GeSi7 (space group R3m), +3% uniaxial strain along [0001], other dimensions held by DFT (PBEsol) → me* 0.28 mₑ
matlockite-type SrFCl (space group P4/nmm), -1.2% biaxial strain in the (001) plane by r2SCAN meta-GGA → me* 0.54 mₑ
Si₂CO₆ (space group C222) by DFT-LDA → me* 1.66 mₑ
CdZnS2 (space group R3m), -1.6% uniaxial strain along [0001] by r2SCAN meta-GGA → me* 0.17 mₑ